## a Ge vacancy near the interface of pseudomorphic Ge on Si(001), 8.0 Å into the Ge from interface 1, at a site bonded to 4 Ge
HISS results
remark: one site in one model; the same calculation in HSE06 missed its lab check
defect level (0/-1) above EV of germanium: 0.22 eV
defect level (-1/-2) above EV of germanium: 0.49 eV